Calculated properties

CeNiSi (space group I41md) by HSE06 → calculated band gap E_g 0.00 eV
ScPt2Cd (space group P4/mmm) by PBEsol → formation enthalpy -0.85 eV atom⁻¹